DFT results

formula & space group & experiment & theory & result \\
\hline
Fe$_{10}$O$_{11}$ & P$\bar{1}$, No. 2 & - & r²SCAN+U & heat of formation -1.47 eV/atom \\
fergusonite yttrium niobate & - & - & HSE06 hybrid DFT & 300 K lattice thermal conductivity (LTC) along a from the Peierls–Boltzmann equation using HSE06 5.29 W m-1 K-1; bb component of the lattice thermal conductivity tensor at 300 K (BTE with HSE06 force constants) 3.78 W m-1 K-1; lattice part of the thermal conductivity parallel to c at 300 K (Boltzmann transport theory, HSE06 hybrid DFT) 5.35 W m-1 K-1; MFP below which phonons contribute 50% of κ$_{lat}$ at 300 K (HSE06, BTE) 12.4 nm; average isotopically pure lattice thermal conductivity at 300 K (BTE, HSE06) 4.80 W m-1 K-1; fraction of the scattering of heat-carrying phonons arising from four-phonon (4ph) processes in an HSE06 Boltzmann transport calculation at 300 K 8.0 % \\
RuCoCaO$_5$ & P$\bar{1}$, No. 2 & - & r2SCAN meta-GGA & K$_0$ 129 GPa \\
KGe2N3 & Cmc21 & - & HSE06 hybrid DFT & calculated smallest valence-to-conduction band separation at the same k-point 3.29 eV; ρ$_{calc}$ 4.81 g/cm³; ΔE vs. competing phases -43 meV per atom \\
SnInO$_2$ & R$\bar{3}$m, No. 166 & - & r2SCAN meta-GGA & rms group velocity of electrons at the Fermi energy 13.10 10⁵ m/s \\
double perovskite calcium magnesium tungstate (001) surface & - & - & r²SCAN+rVV10 & specific surface energy 1.56 J/m² \\
BiRhS & P213 & density 9.88 g/cm³ (pyrite-type derivative, 298 K, X-ray density) & r2SCAN meta-GGA & ρ$_{calc}$ 9.65 g/cm³; ΔE vs. competing phases -67 meV per atom; E$_{coh}$ 4.03 eV/atom \\
Cd$_3$Te$_2$Se & Cc, No. 9 & - & AMSET without the carriers' screening of phonons (r²SCAN's bands fitted to HSE06's, with spin-orbit coupling) & electron mobility at 600 K (AMSET) 216 cm² V⁻¹ s⁻¹; n-type PF_max at 600 K calculated with AMSET 4.2 μW/(cm K²); Seebeck coefficient calculated with AMSET at 600 K and an electron concentration of 10¹⁹ cm⁻³ -130 μV/K; zT_max (n-type, 600 K, assumed κ$_{lat}$) 0.21; μ$_e$ (AMSET, 600 K, second-best axis) 214 cm² V⁻¹ s⁻¹; electron POP scattering rate at 600 K (undoped crystal) 66.2 per ps \\